DFT results

Y2TeH4 (space group R-3m, #166)
functional: DFT (PBEsol)
volume: 13.3 A^3/atom